Calculated properties

| formula | space group | theory | result |
|---|---|---|---|
| BCl₅Na₂ | Cm | HSE | calculated minimum direct band gap 5.60 eV; calculated Eg^SOC 5.51 eV |
| C₁₀H₁₈CdN₄O₈ | C2/m | HSE | calculated minimum direct band gap 5.54 eV; calculated Eg^SOC 5.44 eV |
| C10H28Cl4P4Si | P-1 | HSE | calculated minimum direct band gap 4.60 eV; calculated Eg^SOC 4.52 eV |
| Cs₃O₁₀PU₂ | C2/c | HSE | calculated minimum direct band gap 4.29 eV; calculated Eg^SOC 3.71 eV; calculated minimum vertical band gap in the presence of SOC 3.71 eV |
| Cl₆IrRh | C2 | HSE | calculated minimum direct band gap 2.86 eV; calculated Eg^SOC 2.62 eV; calculated minimum vertical band gap in the presence of SOC 2.68 eV |
| AsSb₃Te₆ | P2₁/m | HSE | calculated minimum direct band gap 0.47 eV; calculated Eg^SOC 0.30 eV; calculated minimum vertical band gap in the presence of SOC 0.37 eV |
| Ca2VO4Cl | Pbcm | HSE | calculated minimum direct band gap 4.93 eV; calculated Eg^SOC 4.93 eV |
| FrKPo₂ | P6̄m2 | HSE | calculated minimum direct band gap 0.99 eV; calculated Eg^SOC 0.10 eV; calculated minimum vertical band gap in the presence of SOC 0.53 eV |
| HfLi₄O₆Ru | C2 | HSE | calculated minimum direct band gap 1.76 eV |
| YTiTaO6 | P21/c | HSE | calculated minimum direct band gap 5.19 eV; calculated Eg^SOC 5.18 eV; calculated minimum vertical band gap in the presence of SOC 5.18 eV |
| NPZnZr | R3̄m | HSE | calculated minimum direct band gap 1.74 eV; calculated Eg^SOC 0.58 eV |
| Na3AlTe3 | P21/c | r2SCAN+rVV10 | calculated minimum direct band gap 2.63 eV; calculated Eg^SOC 2.43 eV |